First-principles data

Crystal  Space group  Functional  Computed lowest direct band-gap energy E_dir [eV]
scandium orthophosphate  Cmmm  hybrid DFT (HSE06)  3.040